With GGA-PBEsol, we obtain for In2AsBi (space group P-4m2) a DOS near EF (about ±0.2 eV) of 0.418 states/eV per atom and a mean carrier speed at the Fermi energy of 9.757 10⁵ m/s.
Calculations on ZrTi2N3 (space group I4/mmm) (+1% (001) biaxial strain) with r²SCAN yield a DOS near EF (about ±0.2 eV) of 0.387 states/eV per atom, a strain-induced change in total energy of 4.094 meV per atom and a mean in-plane stress σ∥ (positive = tensile) of 6.078 GPa.
With DFT-LDA, we obtain for HfZr3N4 (space group P-6m2) (-1.5% (0001) biaxial strain) (remark: doubtful: the k-mesh, or the interpolation on it, may be too coarse) a DOS near EF (about ±0.2 eV) of 0.291 states/eV per atom.
With GGA-PBEsol, we obtain for AgCuCoSn (space group Pmm2) (under +1.5% shear between [010] and [100]) a DOS near EF (about ±0.2 eV) of 0.465 states/eV per atom, a strain-induced change in total energy of 0.649 meV per atom and a shear stress σs of 0.916 GPa.